Computed values

## CuAl3 [C2/m], Ge substituting for Al (next to 9 Al and 3 Cu), 1 in 27
GGA-PBEsol results
remark: doubtful
substitution energy: 0.43 eV

## trigonal Ga3InS2Se2 [P3m1], chlorine replacing sulfur (next to 3 In), 1 out of 8
PBE+D3(BJ) results
substitution energy: 0.66 eV

## tetragonal Mg2N4SiSn [I-4], carbon replacing nitrogen, 1 out of 16
DFT-LDA results
remark: doubtful: it includes the strain energy of another functional's geometry
substitution energy: 4.80 eV

## A-type Lu2O3 [P-3m1], lead replacing lutetium, (0001)-oriented, in-plane biaxial strain of -1.5%, 1 of 12 sites doped
PET-OMat-S (machine-learned potential) results
substitution energy: 7.55 eV

## orthorhombic K2O6TiW [Amm2], chlorine replacing oxygen (next to 1 W), 1 out of 18
r²SCAN results
remark: doubtful: it includes the strain energy of another functional's geometry
substitution energy: 2.07 eV

## monoclinic O4SiTi [C2], aluminum replacing silicon, 1 out of 6
GGA-PBEsol results
substitution energy: 2.61 eV

## cubic Li3Te3Tl [Pm-3m], tin replacing thallium, 1 out of 8
optB88-vdW results
remark: doubtful: it includes the strain energy of another functional's geometry
substitution energy: -0.62 eV

## WMoO2S2 [P-6m2], Al substituting for Mo, under -1% of biaxial strain in the (0001) plane (on the ordered crystal's own axes), 1 in 4
DFT-LDA results
remark: doubtful: it includes the strain energy of another functional's geometry
substitution energy: 1.01 eV